With TASK, we obtain for hydrogen interstitial near the heterointerface of an amorphous Al$_{2}$O$_{3}$ film on amorphous InGaZnO$_{4}$ (1.7 Å into the amorphous InGaZnO4 from interface 1, bonded to 1 O at charge +1, bonded to 1 Ga + 1 In at charge -1) (remark: one site in one model; one charge is only metastable; the glass itself may hold the carrier; its depth differs with its charge; the same calculation in HSE06 missed its lab check) a thermodynamic transition level ε(+1/-1) relative to the valence band maximum of amorphous InGaZnO$_{4}$ of 2.95 eV.
Calculations on V_O with 2 added H near the a-SiO$_{2}$/a-InGaZnO$_{4}$ interface (0.8 Å into the amorphous InGaZnO4 from interface 1) with hybrid DFT (HSE06) (remark: one site in one model; one charge is only metastable; the passivant doesn't stay bonded at the defect; includes a wider rearrangement of the stack; an unsure charge correction; its depth differs with its charge; this method missed its lab check) yield a thermodynamic transition level ε(+4/+3) relative to the valence band maximum of amorphous InGaZnO$_{4}$ of 4.49 eV and a thermodynamic transition level ε(+4/+2) relative to the valence band maximum of amorphous InGaZnO$_{4}$ of 2.71 eV.
With TASK, we obtain for hydrogen interstitial near the heterointerface of an amorphous HfO$_{2}$ film on amorphous InGaZnO$_{4}$ (0.3 Å into the amorphous HfO2 from interface 1, bonded to 1 O at charge +1, bonded to 1 In + 1 Zn at charge -1) (remark: one site in one model; one charge is only metastable; the same calculation in HSE06 missed its lab check) a thermodynamic transition level ε(+1/0) relative to the valence band maximum of amorphous InGaZnO$_{4}$ of 5.60 eV.